We ran HSE06 (relaxed in HSE06) + transition-state theory with r2SCAN prefactors on low-density amorphous InGaZnO4 (4.75 g/cm³) with an O vacancy (model 8 (168 atoms/cell)) (remark: a learned potential made the glass; not checked against measurements; corrected for the glass's own relaxation; a lower path may be missing) and found that its activation energy of the defect's diffusivity (charge +2, 100 to 400 °C) is 1.57 eV and its log10 of the diffusivity's Arrhenius prefactor in cm²/s (charge +2, 100 to 400 °C) is -1.9.
We ran HSE06 + transition-state theory with r2SCAN prefactors on H_i in a-In2O3 (averaged over samples) (remark: a learned potential made the glass; the activation energy is too high, to judge by measurements) and found that its activation energy of the defect's diffusivity (charge +1, 100 to 400 °C) is 1.24 eV.
We ran HSE06 (relaxed in HSE06) + transition-state theory with r2SCAN prefactors on an O vacancy in amorphous In-Zn oxide (In:Zn = 1:2) (156-atom sample no. 5) (remark: a learned potential made the glass; not checked against measurements; the highest saddle's energy is only estimated) and found that its activation energy of the defect's diffusivity (charge +2, 100 to 400 °C) is 1.04 eV and its log10 of the diffusivity's Arrhenius prefactor in cm²/s (charge +2, 100 to 400 °C) is -1.5.
We ran DD-PBE0 + transition-state theory with r2SCAN prefactors on an O vacancy in amorphous Ga-Zn oxide (Ga:Zn = 1:2) (mean over samples) (remark: a learned potential made the glass; not checked against measurements) and found that its activation energy of the defect's diffusivity (charge +2, 100 to 400 °C) is 1.55 eV.
We ran HSE06 (relaxed in HSE06) + transition-state theory with r2SCAN prefactors on H interstitial in 10:1:1 (In:Ga:Zn) amorphous In-Ga-Zn oxide (model 5 (177 atoms/cell)) (remark: a learned potential made the glass; the activation energy is too high, to judge by measurements) and found that its activation energy of the defect's diffusivity (charge +1, 100 to 400 °C) is 1.33 eV and its log10 of the diffusivity's Arrhenius prefactor in cm²/s (charge +1, 100 to 400 °C) is -1.2.
When H interstitial in 3:2:1 (In:Ga:Zn) amorphous In-Ga-Zn oxide (model 8 (174 atoms/cell)) is calculated with r2SCAN + transition-state theory (remark: a learned potential made the glass; the activation energy is too high, to judge by measurements), the activation energy of the defect's diffusivity (charge +1, 100 to 400 °C) is 1.05 eV and the log10 of the diffusivity's Arrhenius prefactor in cm²/s (charge +1, 100 to 400 °C) is -1.7.
When O vacancy in amorphous In–Zn–O with a cation ratio In:Zn of 2:1 (model 7 (168 atoms/cell)) is calculated with DD-PBE0 + transition-state theory with r2SCAN prefactors (remark: a learned potential made the glass; not checked against measurements; corrected for the glass's own relaxation), the activation energy of the defect's diffusivity (charge +2, 100 to 400 °C) is 1.18 eV and the log10 of the diffusivity's Arrhenius prefactor in cm²/s (charge +2, 100 to 400 °C) is -1.9.
When O vacancy in amorphous Ga–Zn–O with a cation ratio Ga:Zn of 1:1 (model 8 (162 atoms/cell)) is calculated with HSE06 + transition-state theory with r2SCAN prefactors (remark: a learned potential made the glass; not checked against measurements), the activation energy of the defect's diffusivity (charge +2, 100 to 400 °C) is 2.27 eV and the log10 of the diffusivity's Arrhenius prefactor in cm²/s (charge +2, 100 to 400 °C) is 0.3.
When O vacancy in amorphous In–Ga–O with a cation ratio In:Ga of 3:1 (model 5 (180 atoms/cell)) is calculated with DD-PBE0 + transition-state theory with r2SCAN prefactors (remark: a learned potential made the glass; not checked against measurements; corrected for the glass's own relaxation), the activation energy of the defect's diffusivity (charge +2, 100 to 400 °C) is 1.57 eV and the log10 of the diffusivity's Arrhenius prefactor in cm²/s (charge +2, 100 to 400 °C) is -0.8.
We ran r2SCAN + transition-state theory on H interstitial in 2:1:2 (In:Ga:Zn) amorphous In-Ga-Zn oxide (model 3 (161 atoms/cell)) (remark: a learned potential made the glass; the activation energy is too high, to judge by measurements) and found that its activation energy of the defect's diffusivity (charge +1, 100 to 400 °C) is 0.94 eV and its log10 of the diffusivity's Arrhenius prefactor in cm²/s (charge +1, 100 to 400 °C) is -2.6.
We ran r2SCAN + transition-state theory on H interstitial in 1:1:2 (In:Ga:Zn) amorphous In-Ga-Zn oxide (model 7 (162 atoms/cell)) (remark: a learned potential made the glass; the activation energy is too high, to judge by measurements; corrected for the glass's own relaxation) and found that its activation energy of the defect's diffusivity (charge +1, 100 to 400 °C) is 1.25 eV and its log10 of the diffusivity's Arrhenius prefactor in cm²/s (charge +1, 100 to 400 °C) is -0.9.
When O-site vacancy in amorphous quaternary In–Ga–Zn–O, In:Ga:Zn = 1:1:4 (model 5 (156 atoms/cell)) is calculated with DD-PBE0 + transition-state theory with r2SCAN prefactors (remark: a learned potential made the glass; not checked against measurements; the highest saddle's energy is only estimated; corrected for the glass's own relaxation), the activation energy of the defect's diffusivity (charge +2, 100 to 400 °C) is 1.39 eV and the log10 of the diffusivity's Arrhenius prefactor in cm²/s (charge +2, 100 to 400 °C) is -1.5.
When interstitial H in amorphous In-Ga oxide (In:Ga = 1:2) (180-atom sample no. 3) is calculated with HISS + transition-state theory with r2SCAN prefactors (remark: a learned potential made the glass; the activation energy is too high, to judge by measurements), the activation energy of the defect's diffusivity (charge +1, 100 to 400 °C) is 1.26 eV and the log10 of the diffusivity's Arrhenius prefactor in cm²/s (charge +1, 100 to 400 °C) is -0.8.
We ran HISS + transition-state theory with r2SCAN prefactors on an O vacancy in amorphous In-Ga-Zn oxide (In:Ga:Zn = 2:1:3) (162-atom sample no. 4) (remark: a learned potential made the glass; not checked against measurements; corrected for the glass's own relaxation) and found that its activation energy of the defect's diffusivity (charge +2, 100 to 400 °C) is 1.86 eV and its log10 of the diffusivity's Arrhenius prefactor in cm²/s (charge +2, 100 to 400 °C) is -1.4.
We ran HSE06 + transition-state theory with r2SCAN prefactors on an O vacancy in amorphous In-Zn oxide (In:Zn = 1:3) (153-atom sample no. 4) (remark: a learned potential made the glass; not checked against measurements) and found that its activation energy of the defect's diffusivity (charge +2, 100 to 400 °C) is 1.11 eV and its log10 of the diffusivity's Arrhenius prefactor in cm²/s (charge +2, 100 to 400 °C) is -3.1.
When H interstitial in 2:1:1 (In:Ga:Zn) amorphous In-Ga-Zn oxide (model 4 (171 atoms/cell)) is calculated with HSE06 (relaxed in HSE06) + transition-state theory with r2SCAN prefactors (remark: a learned potential made the glass; the activation energy is too high, to judge by measurements), the activation energy of the defect's diffusivity (charge +1, 100 to 400 °C) is 0.98 eV and the log10 of the diffusivity's Arrhenius prefactor in cm²/s (charge +1, 100 to 400 °C) is -3.0.
We ran r2SCAN + transition-state theory on interstitial H in amorphous In-Zn oxide (In:Zn = 1:5) (150-atom sample no. 1) (remark: a learned potential made the glass; the activation energy is too high, to judge by measurements) and found that its activation energy of the defect's diffusivity (charge +1, 100 to 400 °C) is 1.17 eV and its log10 of the diffusivity's Arrhenius prefactor in cm²/s (charge +1, 100 to 400 °C) is -1.0.
We ran HSE06 + transition-state theory with r2SCAN prefactors on O vacancy in amorphous Ga–Zn–O with a cation ratio Ga:Zn of 1:5 (model 4 (150 atoms/cell)) (remark: a learned potential made the glass; not checked against measurements) and found that its activation energy of the defect's diffusivity (charge +2, 100 to 400 °C) is 1.44 eV and its log10 of the diffusivity's Arrhenius prefactor in cm²/s (charge +2, 100 to 400 °C) is -0.8.
When O vacancy in amorphous Ga–Zn–O with a cation ratio Ga:Zn of 5:1 (model 6 (174 atoms/cell)) is calculated with DD-PBE0 + transition-state theory with r2SCAN prefactors (remark: a learned potential made the glass; not checked against measurements), the activation energy of the defect's diffusivity (charge +2, 100 to 400 °C) is 1.97 eV and the log10 of the diffusivity's Arrhenius prefactor in cm²/s (charge +2, 100 to 400 °C) is 0.1.
When interstitial H in amorphous In-Ga oxide (In:Ga = 1:1) (180-atom sample no. 3) is calculated with HSE06 + transition-state theory with r2SCAN prefactors (remark: a learned potential made the glass; the activation energy is too high, to judge by measurements), the activation energy of the defect's diffusivity (charge +1, 100 to 400 °C) is 1.45 eV and the log10 of the diffusivity's Arrhenius prefactor in cm²/s (charge +1, 100 to 400 °C) is -0.6.
We ran HSE06 (relaxed in HSE06) + transition-state theory with r2SCAN prefactors on H interstitial in 1:2:1 (In:Ga:Zn) amorphous In-Ga-Zn oxide (model 7 (171 atoms/cell)) (remark: a learned potential made the glass; the activation energy is too high, to judge by measurements) and found that its activation energy of the defect's diffusivity (charge +1, 100 to 400 °C) is 1.12 eV and its log10 of the diffusivity's Arrhenius prefactor in cm²/s (charge +1, 100 to 400 °C) is -1.6.
When O-site vacancy in amorphous quaternary In–Ga–Zn–O, In:Ga:Zn = 3:1:1 (model 2 (168 atoms/cell)) is calculated with HISS + transition-state theory with r2SCAN prefactors (remark: a learned potential made the glass; not checked against measurements), the activation energy of the defect's diffusivity (charge +2, 100 to 400 °C) is 1.60 eV and the log10 of the diffusivity's Arrhenius prefactor in cm²/s (charge +2, 100 to 400 °C) is -1.4.
We ran HSE06 (relaxed in HSE06) + transition-state theory with r2SCAN prefactors on an O vacancy in amorphous In-Ga-Zn oxide (In:Ga:Zn = 1:3:2) (168-atom sample no. 3) (remark: a learned potential made the glass; not checked against measurements) and found that its activation energy of the defect's diffusivity (charge +2, 100 to 400 °C) is 1.29 eV and its log10 of the diffusivity's Arrhenius prefactor in cm²/s (charge +2, 100 to 400 °C) is -2.1.
When O vacancy in amorphous Ga–Zn–O with a cation ratio Ga:Zn of 2:1 (averaged over samples) is calculated with r2SCAN + transition-state theory (remark: a learned potential made the glass; not checked against measurements), the activation energy of the defect's diffusivity (charge +2, 100 to 400 °C) is 1.50 eV.
When oxygen vacancy in amorphous Ga2O3 (averaged over samples) is calculated with r2SCAN + transition-state theory (remark: a learned potential made the glass; not checked against measurements), the activation energy of the defect's diffusivity (charge +2, 100 to 400 °C) is 1.68 eV.
When an O vacancy in amorphous In-Zn oxide (In:Zn = 1:1) (162-atom sample no. 6) is calculated with r2SCAN + transition-state theory (remark: a learned potential made the glass; not checked against measurements), the activation energy of the defect's diffusivity (charge +2, 100 to 400 °C) is 1.20 eV and the log10 of the diffusivity's Arrhenius prefactor in cm²/s (charge +2, 100 to 400 °C) is -2.7.
We ran HSE06 (relaxed in HSE06) + transition-state theory with r2SCAN prefactors on H interstitial in 5:1:6 (In:Ga:Zn) amorphous In-Ga-Zn oxide (averaged over samples) (remark: a learned potential made the glass; the activation energy is too high, to judge by measurements) and found that its activation energy of the defect's diffusivity (charge +1, 100 to 400 °C) is 1.07 eV.
We ran HSE06 + transition-state theory with r2SCAN prefactors on O vacancy in amorphous In–Ga–O with a cation ratio In:Ga of 2:1 (model 5 (180 atoms/cell)) (remark: a learned potential made the glass; not checked against measurements; corrected for the glass's own relaxation) and found that its activation energy of the defect's diffusivity (charge +2, 100 to 400 °C) is 1.09 eV and its log10 of the diffusivity's Arrhenius prefactor in cm²/s (charge +2, 100 to 400 °C) is -2.1.
We ran r2SCAN + transition-state theory on interstitial H in amorphous In-Ga-Zn oxide (In:Ga:Zn = 1:3:6) (154-atom sample no. 5) (remark: a learned potential made the glass; the activation energy is too high, to judge by measurements) and found that its activation energy of the defect's diffusivity (charge +1, 100 to 400 °C) is 1.05 eV and its log10 of the diffusivity's Arrhenius prefactor in cm²/s (charge +1, 100 to 400 °C) is -2.3.
We ran HSE06 + transition-state theory with r2SCAN prefactors on O-site vacancy in amorphous quaternary In–Ga–Zn–O, In:Ga:Zn = 4:2:3 (model 5 (168 atoms/cell)) (remark: a learned potential made the glass; not checked against measurements) and found that its activation energy of the defect's diffusivity (charge +2, 100 to 400 °C) is 1.55 eV and its log10 of the diffusivity's Arrhenius prefactor in cm²/s (charge +2, 100 to 400 °C) is -0.9.